DFT results

Within r2SCAN on HSE06 geometries, Al on Si's site in 4H-SiC in P63mc (4H polytype, charge 0, spin 1/2, on the hexagonal site of Si, about C1 symmetry, nucleus: C with 4 Si at 1.89 to 1.90 Å, 6.25 Å from the atom with the most spin) (remark: the cell is far too small for this state; sensitive to the k-mesh; rough, as it's sensitive to the k-mesh; in a test radical the isotropic part was over 25% off the all-electron value) is found to have an isotropic ¹³C hyperfine coupling constant of 5.88 MHz and a dipolar part of the ¹³C hyperfine interaction, (A∥ − A<sub>iso</sub>)/2 of 4.38 MHz.
In on C's site in C in Fd-3m (charge +1, spin 1, about C3v symmetry, nucleus: C with 4 C at 1.48 to 1.56 Å, 1.48 Å from the atom with the most spin, mean of 3 alike) was studied in PBEsol on HSE06 geometries, where its isotropic ¹³C hyperfine coupling constant equals -4.65 MHz, its dipolar part of the ¹³C hyperfine interaction, (A∥ − A<sub>iso</sub>)/2 equals 1.10 MHz and its spin-up minus spin-down electron count in the atom's Voronoi cell equals 0.011 electrons.